Simulation summary

1. Cu1 Ge2 P3 [Cc]: r²SCAN E_f -0.14 eV per atom
2. Bi2 O5 Sr2 [Pnma]: r²SCAN E_f -2.13 eV per atom
3. As1 Ta1 [I4_1md]: r²SCAN E_f -0.64 eV per atom
4. Ag1 Na3 S2 [Ibam]: r²SCAN E_f -1.03 eV per atom
5. Se4 Sr5 Te1 [I4/m]: r2SCAN+rVV10 E_f -2.30 eV per atom
6. Ca2Al(SO4)2ClF2·4H2O [I4/m]: r²SCAN E_f -1.96 eV per atom
7. SbSBr [Pnma]: r2SCAN+rVV10 E_f -0.52 eV per atom
8. corundum-type Rh2O3: r²SCAN E_f -0.89 eV per atom; vs experiment: Rh2O3 (phase not stated): formation enthalpy = -91.5 kcal/mol (298 K)